DFT results

When one Cl atom captured by the Al monovacancy in AlTi2N in #194 (vacancy creation plus Cl insertion beside 3 Ti, HCl dissociating to supply Cl and give off H2, removed Al at the pure element's chemical potential) is calculated with DFT (r2SCAN) (remark: not checked against measurements), the solution energy E_sol excluding zero-point energy is 2.51 eV and the dissolution energy including zero-point vibrational energy is 2.50 eV.

We ran DFT (r2SCAN) on Cr on Ti's site in TiAl3 in I4/mmm (rich limits set by the pure elements or spontaneous vacancies, ignoring other compounds) (remark: not checked against measurements) and found that its defect formation energy of dissolved Cr, Ti-rich chemical potentials, bulk Cr reference is 1.31 eV and its defect formation energy of dissolved Cr, Al-rich chemical potentials, bulk Cr reference is -0.44 eV.